Calculated properties

Task: estimate the r²SCAN result for Zr4CuP [P4/mcc, tetragonal].
Answer: temperature coefficient of resistance (TCR) at 300 K 0.36 % per K, electrical resistivity at 77 K 10 micro-ohm cm, 8 nm wire resistivity at 300 K along the best of three axes 52 micro-ohm cm, current-weighted electron mean free path at 300 K 3.0 nm, Drude relaxation time at 300 K 8.1 fs and electronic thermal conductivity κ_e at 300 K estimated using the Wiedemann-Franz law 11 W/(m·K)

Q: What does PBEsol with spin–orbit coupling give for breithauptite (NiSb) [P6_3/mmc, hexagonal]?
A: The temperature coefficient of resistance (TCR) at 300 K is 0.36 % per K, the electrical resistivity at 77 K is 1.5 micro-ohm cm, the 8 nm wire resistivity at 300 K along the best of three axes is 22 micro-ohm cm, the current-weighted electron mean free path at 300 K is 12 nm, the Drude relaxation time at 300 K is 14 fs and the electronic thermal conductivity κ_e at 300 K estimated using the Wiedemann-Franz law is 82 W/(m·K).